crystal; case; method; remark; activation barrier relative to the adsorbed reactant [eV]; reverse activation barrier from the separately adsorbed products [eV]
dissociation of adsorbed O2 into 2 O adatoms on Rh(111) at a Cp coverage of 1.9 nm⁻²; 1.57 nm² surface supercell; r²SCAN+rVV10//rev-vdW-DF2; "the same calculation in rev-vdW-DF2 missed its lab check on clean surfaces' barriers; the slab's lower magnetic state isn't used"; 0.14; 2.85